α-cristobalite SiO2(101) with 2.4 OSiMe3 and 2.4 OH per nm², Cl atom (bonded to C of the surface; accepting an H bond from O) of reacted ClF3 (split into CH3Cl (with CH3 from the slab, with no bond to the surface), CH3F (with CH3 from the slab, with no bond to the surface) and 2 × F (on Si)), coverage 0.61 per nm² by PBEsol ΔSCF on r2SCAN+rVV10 geometries (remark: not checked against measurements; one of several forms of this termination; other products may be lower) → Cl 2p3/2 binding energy shift relative to Cl bonded to 3 F in gas-phase ClF3 -7.70 eV
bare RuAl(110), Cl atom (bonded to Sn) of intact adsorbed SnCl4, coverage 1.00 per nm² by PBEsol ΔSCF on r2SCAN+rVV10 geometries (remark: not checked against measurements; partly dissociated, with a bond stretched by over 18%; at best metastable, as a reacted form is lower; a charge-transfer final state, so the main line may lie higher) → ΔBE(Cl 2p3/2) vs. Cl bonded to Sn in SnCl4(g) (adsorbate-free surface work function Φ added) -3.43 eV
Ir(111) surface with a 1/4 ML (2×2) oxygen overlayer in fcc hollow sites, Cl atom (bonded to Hf, and to Ir of the surface; one of 2 alike) of intact adsorbed HfCl4, coverage 0.98 per nm² by RPBE ΔSCF on r2SCAN+rVV10 geometries (remark: not checked against measurements) → ΔBE(Cl 2p3/2) vs. Cl bonded to Hf in HfCl4(g) (adsorbate-free surface work function Φ added) -2.19 eV
O-terminated TiN(111) (1 ML of O on the sites of the next N layer, with H on one third of the O atoms), Cl atom (bonded to Hf; accepting an H bond from O; one of 4 alike) of intact adsorbed HfCl4, coverage 1.08 per nm² by PBEsol ΔSCF on r2SCAN+rVV10 geometries (remark: not checked against measurements; an idealized termination) → ΔBE(Cl 2p3/2) vs. Cl bonded to Hf in HfCl4(g) (adsorbate-free surface work function Φ added) -3.89 eV
clean (111) surface of copper, Cl atom (in Cl5Si2; bonded to Si, and to Cu of the surface) of reacted Si2Cl6 (split into Cl5Si2 (on Cu) and Cl (on Cu)), coverage 1.14 per nm² by PBEsol ΔSCF on r2SCAN+rVV10 geometries (remark: not checked against measurements; other products may be lower) → ΔBE(Cl 2p3/2) vs. Cl bonded to Si in Si2Cl6(g) (adsorbate-free surface work function Φ added) -1.91 eV
bare NiSi(010), in the setting Pnma, whose b is the shortest axis, Cl atom (bonded to Mo, and to Si of the surface) of intact adsorbed MoO2Cl2, coverage 0.89 per nm² by r2SCAN ΔSCF on r2SCAN+rVV10 geometries (remark: not checked against measurements; the thin slab distorts; the surface is metastable, as it has a lower form) → ΔBE(Cl 2p3/2) vs. Cl bonded to Mo in MoO2Cl2(g) (adsorbate-free surface work function Φ added) -2.89 eV, ΔBE_initial(Cl 2p3/2) vs. Cl bonded to Mo in MoO2Cl2(g), with Φ of the adsorbate-free surface added -0.44 eV, Cl 2p3/2 final-state shift (screening part only) vs. Mo-bonded Cl in MoO2Cl2(g), after adding the adsorbate-free surface work function -2.45 eV
hydroxylated α-Al2O3(0001) surface with 15.3 bridging OH groups per nm², Cl atom (bonded to Si; accepting 2 H bonds from O; one of 2 alike) of intact adsorbed SiH2Cl2, coverage 0.73 per nm² by PBEsol ΔSCF on r2SCAN+rVV10 geometries (remark: not checked against measurements; a bond of the surface opens) → E_B(Cl 2p3/2) − E_B(Cl 2p3/2, Cl bonded to Si in SiH2Cl2 gas) -3.57 eV
bare (0001)-oriented β-Si3N4 surface, Cl atom (in Cl3Si; bonded to Si; one of 2 alike) of reacted SiCl4 (split into Cl3Si (on N and Si) and Cl (on Si)), coverage 0.67 per nm² by r2SCAN ΔSCF on r2SCAN+rVV10 geometries (remark: not checked against measurements; the surface is metastable, as it has a lower form; other products may be lower) → E_B(Cl 2p3/2) − E_B(Cl 2p3/2, Cl bonded to Si in SiCl4 gas) -1.09 eV, ΔBE_initial(Cl 2p3/2) vs. Cl bonded to Si in SiCl4(g) 0.20 eV, Cl 2p3/2 BE shift due to final-state effects, referenced to Cl bound to Si in SiCl4 vapor -1.29 eV
clean (-111) face of HfO2 in the monoclinic phase, Cl atom (in Cl3Si; bonded to Si, and to Hf of the surface; one of 2 alike) of reacted SiCl4 (split into Cl3Si (on Hf and O) and Cl (on Hf)), coverage 0.76 per nm² by PBEsol ΔSCF on r2SCAN+rVV10 geometries (remark: not checked against measurements; other products may be lower) → E_B(Cl 2p3/2) − E_B(Cl 2p3/2, Cl bonded to Si in SiCl4 gas) -0.98 eV
clean (0001) surface of cobalt, Cl atom (in AlCl; bonded to Al) of reacted AlCl3 (split into AlCl (on Co) and 2 × Cl (on Co)), coverage 1.19 per nm² by RPBE ΔSCF on r2SCAN+rVV10 geometries (remark: not checked against measurements; other products may be lower) → ΔBE(Cl 2p3/2) vs. Cl bonded to Al in AlCl3(g) (adsorbate-free surface work function Φ added) -2.63 eV
dimerized Si(100) (2×1) fully covered by NH2/H pairs, one per dimer, with the NH2 groups in line along one side of the row, Cl atom (bonded to Si of the surface) of reacted Cl2 (split into Cl (on Si) and Cl (with no bond to the surface)), coverage 0.85 per nm² by r2SCAN ΔSCF on r2SCAN+rVV10 geometries (remark: not checked against measurements; other products may be lower) → ΔBE(Cl 2p3/2) vs. Cl bonded to Cl in Cl2(g) -4.53 eV, Cl 2p3/2 core-level shift in the initial-state approximation (referenced to Cl bonded to Cl in gas-phase Cl2) -1.95 eV, screening contribution to the Cl 2p3/2 binding energy shift vs. Cl bonded to Cl in gaseous Cl2 -2.58 eV
p(2×2) asymmetric-dimer reconstruction of clean Ge(100), Cl atom (in Cl3Hf; bonded to Hf, and to Ge of the surface) of the adsorbed product of the step HfCl4 → HfCl3* + Cl*, coverage 0.78 per nm² by HSE06 ΔSCF on r2SCAN+rVV10 geometries (remark: not checked against measurements; the product may have lower forms) → E_B(Cl 2p3/2) − E_B(Cl 2p3/2, Cl bonded to Hf in HfCl4 gas) -1.99 eV
clean a-InGaZnO4 slab, Cl atom (in BCl2; bonded to B, and to Zn of the surface) of reacted BCl3 (split into BCl2 (on O and Zn) and Cl (on Ga)), coverage 0.86 per nm² by r2SCAN ΔSCF on r2SCAN+rVV10 geometries (remark: not checked against measurements; one small patch, and a learned potential made the glass; other products may be lower) → E_B(Cl 2p3/2) − E_B(Cl 2p3/2, Cl bonded to B in BCl3 gas) -0.81 eV, ΔBE_initial(Cl 2p3/2) vs. Cl bonded to B in BCl3(g) 0.72 eV, Cl 2p3/2 BE shift due to final-state effects, referenced to Cl bound to B in BCl3 vapor -1.53 eV
bare, unpassivated (001) surface of the C54 polymorph of TiSi2, Cl atom (bonded to Ti and Si of the surface) of reacted Si2Cl6 (split into Cl2Si2 (on Si and Ti), 3 × Cl (on Ti) and Cl (on Si and Ti)), coverage 0.64 per nm² by r2SCAN ΔSCF on r2SCAN+rVV10 geometries (remark: not checked against measurements; the thin slab distorts; the surface is metastable, as it has a lower form; other products may be lower) → ΔBE(Cl 2p3/2) vs. Cl bonded to Si in Si2Cl6(g) (adsorbate-free surface work function Φ added) -4.38 eV, ΔBE_initial(Cl 2p3/2) vs. Cl bonded to Si in Si2Cl6(g), with Φ of the adsorbate-free surface added -1.40 eV, Cl 2p3/2 final-state shift (screening part only) vs. Si-bonded Cl in Si2Cl6(g), after adding the adsorbate-free surface work function -2.98 eV
clean (110) surface of molybdenum, Cl atom (in Cl3Si; bonded to Si, and to 2 Mo of the surface) of the adsorbed product of the step SiCl4 → SiCl3* + Cl*, coverage 0.89 per nm² by r2SCAN ΔSCF on r2SCAN+rVV10 geometries (remark: not checked against measurements; the product may have lower forms) → ΔBE(Cl 2p3/2) vs. Cl bonded to Si in SiCl4(g) (adsorbate-free surface work function Φ added) -2.64 eV, ΔBE_initial(Cl 2p3/2) vs. Cl bonded to Si in SiCl4(g), with Φ of the adsorbate-free surface added 0.58 eV, Cl 2p3/2 final-state shift (screening part only) vs. Si-bonded Cl in SiCl4(g), after adding the adsorbate-free surface work function -3.22 eV
bare InP(110), Cl atom (in Cl3Hf; bonded to Hf; Cl-Hf 2.28 Å) of the adsorbed product of the step HfCl4 → HfCl3* + Cl*, coverage 0.68 per nm² by HSE06 ΔSCF on r2SCAN+rVV10 geometries (remark: not checked against measurements; the product may have lower forms) → E_B(Cl 2p3/2) − E_B(Cl 2p3/2, Cl bonded to Hf in HfCl4 gas) -1.43 eV
bare Rh(111), Cl atom (bonded to 3 Rh of the surface) of reacted SiCl4 (split into Cl3Si (on Rh) and Cl (on Rh)), coverage 1.01 per nm² by r2SCAN ΔSCF on r2SCAN+rVV10 geometries (remark: not checked against measurements; other products may be lower) → ΔBE(Cl 2p3/2) vs. Cl bonded to Si in SiCl4(g) (adsorbate-free surface work function Φ added) -2.95 eV, ΔBE_initial(Cl 2p3/2) vs. Cl bonded to Si in SiCl4(g), with Φ of the adsorbate-free surface added 0.62 eV, Cl 2p3/2 final-state shift (screening part only) vs. Si-bonded Cl in SiCl4(g), after adding the adsorbate-free surface work function -3.57 eV
clean (0001) surface of ruthenium, Cl atom (bonded to Ti, and to 2 Ru of the surface; one of 2 alike) of intact adsorbed TiCl4, coverage 0.99 per nm² by RPBE ΔSCF on r2SCAN+rVV10 geometries (remark: not checked against measurements) → ΔBE(Cl 2p3/2) vs. Cl bonded to Ti in TiCl4(g) (adsorbate-free surface work function Φ added) -2.09 eV
pristine anatase TiO2(101), Cl atom (bonded to 2 Ti of the surface) of the adsorbed product of the step MoO2Cl* → MoO2* + Cl* (earlier: MoO2Cl2 dissociates at its bond to Cl), coverage 0.86 per nm² by HSE06 ΔSCF on r2SCAN+rVV10 geometries (remark: not checked against measurements; the product may have lower forms) → E_B(Cl 2p3/2) − E_B(Cl 2p3/2, Cl bonded to Mo in MoO2Cl2 gas) -2.58 eV
AlN(0001) slab with a mixed top termination of 75% Al–NH2 and 25% Al–NH3, Cl atom (bonded to Hf; accepting an H bond from N; one of 4 alike) of intact adsorbed HfCl4, coverage 1.00 per nm² by PBEsol ΔSCF on r2SCAN+rVV10 geometries (remark: not checked against measurements; the slab has an unscreened polarization field) → E_B(Cl 2p3/2) − E_B(Cl 2p3/2, Cl bonded to Hf in HfCl4 gas) -4.53 eV
CoSi2(111) (bare, Si-Co-Si termination), Cl atom (bonded to Si and Co of the surface) of reacted HfCl4 (split into Cl3Hf (on Co and Si) and Cl (on Co and Si)), coverage 0.91 per nm² by RPBE ΔSCF on r2SCAN+rVV10 geometries (remark: not checked against measurements; other products may be lower) → ΔBE(Cl 2p3/2) vs. Cl bonded to Hf in HfCl4(g) (adsorbate-free surface work function Φ added) -2.11 eV
fluorinated wurtzite ZnO(10-10), with 11.9 F per nm², Cl atom (bonded to 2 Zn of the surface) of reacted HfCl4 (split into Cl3Hf (on F, O and Zn) and Cl (on Zn)), coverage 0.75 per nm² by PBEsol ΔSCF on r2SCAN+rVV10 geometries (remark: not checked against measurements; the surface is metastable, as it has a lower form; other products may be lower) → E_B(Cl 2p3/2) − E_B(Cl 2p3/2, Cl bonded to Hf in HfCl4 gas) -0.69 eV